{"formula": "bare (110) face of InP", "case": "surface P atom (bonded to 3 In, and to Hf of the adsorbate; 0.3 Å below the adsorbate-free surface's top heavy atom) beside the adsorbed product of the step HfCl4 → HfCl3* + Cl*, coverage 0.68 per nm²", "xc": "PBEsol ΔSCF on r2SCAN+rVV10 geometries", "remark": "its lab check passed, but had no case like this; the product may have lower forms", "P 2p3/2 binding energy (referenced to the vacuum level of the adsorbate-free surface, calibrated to one measured line) [eV]": 133.77, "binding energy offset of the phosphorus 2p3/2 photoemission peak from the substrate's own peak [eV]": 0.26}
{"formula": "bare C54-TiSi2(001)", "case": "P atom (bonded to 3 H, and to Ti of the surface) of intact adsorbed PH3, coverage 0.64 per nm²", "xc": "RPBE ΔSCF on r2SCAN+rVV10 geometries", "remark": "its lab check passed, but had no case like this; the thin slab distorts; the surface is metastable, as it has a lower form; at best metastable, as a reacted form is lower", "P 2p3/2 binding energy (referenced to the Fermi level, calibrated to one measured line) [eV]": 131.05}
{"formula": "amorphous HfO2 surface with OH at an areal density of 6.7 nm⁻²", "case": "P atom (bonded to 3 H, and to Hf of the surface) of intact adsorbed PH3, coverage 0.84 per nm²", "xc": "PBEsol ΔSCF on r2SCAN+rVV10 geometries", "remark": "its lab check passed, but had no case like this; one small patch, and a learned potential made the glass", "P 2p3/2 binding energy (referenced to the vacuum level of the adsorbate-free surface, calibrated to one measured line) [eV]": 135.87}
{"formula": "Ru(0001)-p(2×2)-O (θ = 1/4, hcp sites)", "case": "P atom (in ClP; bonded to Cl, and to O and 2 Ru of the surface) of reacted PCl3 (split into ClP (on O and Ru) and 2 × Cl (on Ru)), coverage 0.99 per nm²", "xc": "PBEsol ΔSCF on r2SCAN+rVV10 geometries", "remark": "its lab check passed, but had no case like this; other products may be lower", "P 2p3/2 binding energy (referenced to the Fermi level, calibrated to one measured line) [eV]": 130.48}
{"formula": "clean Mo(110)", "case": "P atom (bonded to 3 H, and to Mo of the surface) of intact adsorbed PH3, coverage 0.89 per nm²", "xc": "PBEsol ΔSCF on r2SCAN+rVV10 geometries", "remark": "its lab check passed, but had no case like this; at best metastable, as a reacted form is lower", "P 2p3/2 binding energy (referenced to the Fermi level, calibrated to one measured line) [eV]": 129.55}